amorphous Al$_{2}$O$_{3}$ with OH (rearranged, 1.8 HF adsorbed per nm²) (1.11 nm² slab cell) was studied in r²SCAN+rVV10 (remark: a rebuilt layer, which a real surface needn't reach; one patch of a glass that a learned potential made), where its number of broken back bonds in the cell equals 1.
Within rev-vdW-DF2, Ti(CH3NCH2)(N(CH3)2)2Cp adsorbed on Si-terminated TiSi(210) (axes b < c < a) (remark: some starts fell apart, so it may be short-lived) is found to have a net Bader charge on the adsorbate of -0.45 e, a work function change on adsorption (one adsorbate per 1.95 nm²) of -1.05 eV and a highest harmonic wavenumber of the adsorbate of 3152 cm-1.
Within HSE06 on r²SCAN geometries, an In atom (neighbours O at 2.10, 2.17, 2.20, 2.23, 2.24 and 2.32 Å; nearest metal Zn at 2.96 Å; 2.81 Å from the defect) at interstitial H (charge +1; as a hydroxyl; nearest metals Zn at 2.4 Å, Zn at 2.5 Å, Ga at 2.6 Å, In at 2.8 Å and Zn at 2.8 Å) in a-InGaZnO$_{4}$ (cooling rate 270 K/ps) (remark: such values missed their lab check, which had only other elements; a learned potential made the glass; includes a lasting rearrangement of the glass; the sign means little, as η is near 1) is found to have a quadrupole coupling C_Q of ¹¹⁵In of -238 MHz and a field-gradient asymmetry η of 0.91.
Cu(CH3CH(CH2)NC(CH3)NCH(CH3)CH3) adsorbed on Al-terminated θ-CuAl2(001) was studied in rev-vdW-DF2, where its Cu-N bond length within the adsorbate equals 1.91 Å.
An O atom (bonded to 1 In and 2 Ga at 1.86 to 2.14 Å) in a-InGaZnO (In:Ga:Zn = 1:2:1) (defect-free, melt-quenched sample 4) was studied in LAK on r²SCAN geometries (remark: such values missed their lab check; a learned potential made the glass), where its quadrupole coupling C_Q of ¹⁷O equals 6.12 MHz.
the reactant complex of the gas-phase oxidative addition MoHCp(CO)2 + NH3 → MoH2(NH2)Cp(CO)2 (singlet spin state) was studied in ωB97X-D3(BJ), where its N-H distance (bond that the reaction breaks) equals 1.01 Å, its N-H Mayer bond order (bond that the reaction breaks) equals 0.97, its Mo-N distance (bond that the reaction forms) equals 2.28 Å, its Mo-N Mayer bond order (bond that the reaction forms) equals 0.40, its Mo-H distance (bond that the reaction forms) equals 2.76 Å and its Mo-H Mayer bond order (bond that the reaction forms) equals 0.00.
Within CCSD(T)//ωB97X-D3(BJ), the gas-phase electron-impact dissociative ionization Mo(C$_{4}$H$_{6}$)(CO) + e⁻ → CO⁺ + Mo(C$_{4}$H$_{6}$) + 2e⁻ (ligand: butadiene) (remark: not checked against measurements; some of this molecule's thresholds have a large triples correction; a ground state's spin is unsure) is found to have a thermochemical threshold energy at 0 K of 16.18 eV.
the Hf + Ta system (two neutral atoms in free space) (lowest electronic state found, interaction energy divided by the bare nuclear Coulomb repulsion) was studied in scalar-relativistic r²SCAN (remark: not checked against measurements), where its screening function (0.9 Å apart) equals 0.00514 and its screening function (1 Å apart) equals 0.00336.
A Ga atom (neighbours O at 1.82, 1.83 and 1.84 Å; nearest metal Zn at 2.82 Å; 1.81 Å from the defect) with the most spin in its sphere at an O vacancy holding one H (charge 0; as H on metal; the missing O was bonded to 1 Ga and 3 Zn; nearest metals Zn at 1.8 Å, Ga at 1.8 Å, Zn at 2.9 Å, Zn at 3.4 Å and Zn at 3.4 Å) in a-InGaZnO (In:Ga:Zn = 1:1:2) was studied in r2SCAN (remark: a learned potential made the glass; this form is never the stable one in HSE06), where its net s spin on the atom (in its PAW sphere) equals 0.049 electrons, its net p spin on the atom (in its PAW sphere) equals 0.080 electrons and its net d spin on the atom (in its PAW sphere) equals 0.015 electrons.
Within HSE06, Hf2Hg in I4/mmm (r2SCAN structure) (remark: the lattice has imaginary phonons at 295 K in one or more functionals) is found to have a mean Fermi velocity of 6.16 ×10⁵ m/s.
one Li atom on free-standing pristine monolayer MoS$_{2}$ in the 1H phase, under 4% biaxial tension was studied in r²SCAN+rVV10 (remark: not checked against measurements; assumes that the spin changes freely), where its barrier to pass through the sheet from where it lands equals 3.43 eV.
the gas-phase dissociative ionization e⁻ + GaBr3(PMe3) → GaBr3⁺ + PMe3 + 2 e⁻ was studied in r²SCAN-D4//ωB97X-D3(BJ) (remark: not checked against measurements), where its thermochemical threshold energy at 0 K equals 11.79 eV.